DFT results

Compound, Space group, System, Functional, Remark, Result, expt.
tantalum monoxide (TaO), R-3m, -, SCAN+rVV10, -, DOS within ~0.2 eV of E_F 0.389 states/eV per atom; mean carrier speed at the Fermi energy 8.383 10⁵ m/s, -
Ag₃Al₅, P-6m2, -, BEEF-vdW, doubtful, DOS within ~0.2 eV of E_F 0.350 states/eV per atom, -
IrAgCu₃, Cm, (001) in-plane biaxial strain of +1.2%, r2SCAN+rVV10, -, DOS within ~0.2 eV of E_F 0.524 states/eV per atom, -
TiAu₄, I4/m, -0.75% axial strain in the [100] direction, WC, -, DOS within ~0.2 eV of E_F 0.709 states/eV per atom, -
BaPdAsO6, P312, -, rMS-RPBEl, -, DOS within ~0.2 eV of E_F 0.606 states/eV per atom, -
TiTaCo₂Si₂, Amm2, "-3.6% (010) biaxial strain, out-of-plane dimension fixed", rev-vdW-DF2, -, DOS within ~0.2 eV of E_F 0.745 states/eV per atom; strain energy per atom 45.83 meV atom⁻¹; ⟨σ_∥⟩ (tension positive) -16.80 GPa, -
BaCa₃Zn₂, P4mm, -, PBEsol+SOC, doubtful, DOS within ~0.2 eV of E_F 0.850 states/eV per atom, -
ScWO4, Cmmm, on the lattice of DyWO4, PBEsol, doubtful, DOS within ~0.2 eV of E_F 0.645 states/eV per atom, -
TiMo₂Ru, I4/mmm, fixed TiTa₂Ru cell, GAM, -, DOS within ~0.2 eV of E_F 0.619 states/eV per atom, -
BaGa₂H₂, P-3m1, -, r2SCAN, -, DOS within ~0.2 eV of E_F 0.042 states/eV per atom, -
RuW₂N₃, Cm, -, rev-vdW-DF2, -, DOS within ~0.2 eV of E_F 0.302 states/eV per atom, -
Cu₂As, Fm-3m, -, r2SCAN, -, DOS within ~0.2 eV of E_F 0.387 states/eV per atom; mean carrier speed at the Fermi energy 8.079 10⁵ m/s; shear modulus (VRH average) 31.03 GPa; Hill Young's modulus E_H 85.19 GPa; C11 135.3 GPa; C12 99.78 GPa, -
TiCu₃, Pmmn, -, HSE06, -, DOS within ~0.2 eV of E_F 0.510 states/eV per atom, -
In2Ga2NSb3, P3m1, on the lattice of In2Al2NSb3, LDA, -, DOS within ~0.2 eV of E_F 0.198 states/eV per atom, -
Y₂AgSi, Fm-3m, fixed La₂AgSi cell, LDA, -, DOS within ~0.2 eV of E_F 0.906 states/eV per atom; mean carrier speed at the Fermi energy 2.737 10⁵ m/s, -
Ba₃La, Pmm2, fixed Ba₃Sr cell, HSE06, -, DOS within ~0.2 eV of E_F 1.691 states/eV per atom, -
ZrRh₂Ag, P4/mmm, -, TM, -, DOS within ~0.2 eV of E_F 0.902 states/eV per atom; mean carrier speed at the Fermi energy 2.930 10⁵ m/s, -
CsCl-type FeV, -, -, LDA, -, DOS within ~0.2 eV of E_F 1.491 states/eV per atom; mean carrier speed at the Fermi energy 2.649 10⁵ m/s; spin polarization ratio near the Fermi energy 57.00 %; largest atomic spin magnetic moment 0.711 Bohr magnetons, "ordered moment 0.91 μB (for Fe, ordered alloy, average Fe moment)"
BaCuAlSi₂, I-4m2, -0.8% axial strain in the [001] direction, SG4, -, DOS within ~0.2 eV of E_F 0.223 states/eV per atom; strain energy per atom 0.347 meV atom⁻¹; uniaxial normal stress (compression negative) -0.840 GPa, -
Ga₄PAsSb₂, R3m, at 4.5 GPa, PBEsol, -, DOS within ~0.2 eV of E_F 0.030 states/eV per atom, -
CsCdSb, P4/nmm, fixed CsCdAs cell, r2SCAN, -, DOS within ~0.2 eV of E_F 0.051 states/eV per atom, -
Sr₂Ni₂OSe₂F₂, I4/mmm, at 12 GPa, PBEsol, -, DOS within ~0.2 eV of E_F 0.471 states/eV per atom, -
V₄Nb₃, I4/mmm, -, r2SCAN+SOC, -, DOS within ~0.2 eV of E_F 1.612 states/eV per atom, -
Co₃Al₂Ge, Cmmm, -, rev-vdW-DF2, -, DOS within ~0.2 eV of E_F 0.460 states/eV per atom; spin polarization ratio near the Fermi energy 44.68 %; largest atomic spin magnetic moment 0.484 Bohr magnetons, -
YHfB₄, P6/mmm, -, OFR2, -, DOS within ~0.2 eV of E_F 0.220 states/eV per atom, -
2H-tantalum(IV) sulfide, P6₃/mmc, (0001) in-plane biaxial strain of +3%, r2SCAN+D3(BJ), -, DOS within ~0.2 eV of E_F 0.859 states/eV per atom; strain energy per atom 28.74 meV atom⁻¹; ⟨σ_∥⟩ (tension positive) 7.616 GPa, -
TiCu₂Al, F-43m, -, PBEsol, -, DOS within ~0.2 eV of E_F 0.578 states/eV per atom; mean carrier speed at the Fermi energy 3.311 10⁵ m/s; shear modulus (VRH average) 45.33 GPa; Hill Young's modulus E_H 122.5 GPa; C11 156.1 GPa; C12 127.5 GPa, -
Ta₂Li, P2₁/m, -, LDA, -, DOS within ~0.2 eV of E_F 1.015 states/eV per atom, -
Cr3Si-type Mo₃Sn, -, (001) in-plane biaxial strain of -3%, HSE06, -, DOS within ~0.2 eV of E_F 0.443 states/eV per atom; strain energy per atom 49.01 meV atom⁻¹; ⟨σ_∥⟩ (tension positive) -16.83 GPa, -
Al3BN2P2, P3m1, -, PBEsol, -, DOS within ~0.2 eV of E_F 0.075 states/eV per atom; shear modulus (VRH average) 72.67 GPa; Hill Young's modulus E_H 185.6 GPa; C11 241.4 GPa; C12 78.51 GPa; C13 74.97 GPa, -
Sc₆Sn₂C, Fm-3m, -, PBEsol, -, DOS within ~0.2 eV of E_F 1.007 states/eV per atom; shear modulus (VRH average) 50.41 GPa; Hill Young's modulus E_H 125.5 GPa; C11 130.8 GPa; C12 57.80 GPa; C44 62.60 GPa, -
TaAl₂W₃, P4/mmm, -, PBEsol, -, DOS within ~0.2 eV of E_F 0.678 states/eV per atom; shear modulus (VRH average) 92.41 GPa; Hill Young's modulus E_H 243.6 GPa; C11 284.2 GPa; C12 202.9 GPa; C13 158.2 GPa, -